crystal, symmetry, case, functional, result
Ru₂PdNi₃GeSi₂, Ama2, at p = 3 GPa, r²SCAN, distance from Pd to its farthest first-shell neighbor 3.089 Å; relative volume variation -1.272 %
PdNb₂Te₆, C2/m, uniaxially strained by -4.5% along [010], r²SCAN+rVV10, distance from Pd to its farthest first-shell neighbor 2.650 Å; mean transverse strain ε_trans 1.007 %
Pt5PdS12, C2/m, -0.8% uniaxial strain along [100], r²SCAN+D3(BJ), distance from Pd to its farthest first-shell neighbor 2.388 Å; mean transverse strain ε_trans 0.281 %
Pd3Se4, C2/m, -0.5% uniaxial strain along [100], r²SCAN, distance from Pd to its farthest first-shell neighbor 2.938 Å
BaPdAgBiSb, Pma2, -, r²SCAN, distance from Pd to its farthest first-shell neighbor 2.842 Å
RePd₅, Cmmm, (001)-plane biaxial strain: +2.4%, r²SCAN, distance from Pd to its farthest first-shell neighbor 2.952 Å; perpendicular strain ε⊥ along the (001) normal -2.763 %
Pd₃S, Cmcm, (010)-plane biaxial strain: -1%, r²SCAN, distance from Pd to its farthest first-shell neighbor 2.378 Å; perpendicular strain ε⊥ along the (010) normal 0.955 %
CaCu₃PdZn₂, Fmm2, (001)-plane biaxial strain: -0.8%, r²SCAN, distance from Pd to its farthest first-shell neighbor 3.039 Å; perpendicular strain ε⊥ along the (001) normal 0.740 %
PdNi₂B, Cmcm, (001)-plane biaxial strain: +1%, r²SCAN, distance from Pd to its farthest first-shell neighbor 2.689 Å; perpendicular strain ε⊥ along the (001) normal -1.484 %
Pd4AuCuSn4, Pm, +3.6% uniaxial strain along [010], r²SCAN, distance from Pd to its farthest first-shell neighbor 3.090 Å; mean transverse strain ε_trans -1.161 %
Fe₃Co₄Pd, Pm, (001)-plane biaxial strain: -1.5%, GGA-PBEsol, distance from Pd to its farthest first-shell neighbor 3.145 Å; perpendicular strain ε⊥ along the (001) normal 2.414 %
Ca₂Pd₆Ga, C2/m, uniaxially strained by -2% along [100], r²SCAN, distance from Pd to its farthest first-shell neighbor 3.184 Å; mean transverse strain ε_trans 0.692 %
Hf₅Pd, Cmmm, uniaxially strained by +1% along [100], r²SCAN, distance from Pd to its farthest first-shell neighbor 2.979 Å; mean transverse strain ε_trans -0.291 %
LuPdAl, Pnma, uniaxially strained by -3% along [001], r²SCAN, distance from Pd to its farthest first-shell neighbor 3.060 Å; mean transverse strain ε_trans 1.172 %
PdPtSe₂O₆, P-1, -, r²SCAN+rVV10, distance from Pd to its farthest first-shell neighbor 2.026 Å
Sc₂PdSi₂, C2/m, uniaxially strained by -1.2% along [001], r²SCAN, distance from Pd to its farthest first-shell neighbor 2.523 Å; mean transverse strain ε_trans 0.293 %
K₄NiPdS₄, C2/m, (001)-plane biaxial strain: -2.4%, HSE, distance from Pd to its farthest first-shell neighbor 2.366 Å; perpendicular strain ε⊥ along the (001) normal 1.714 %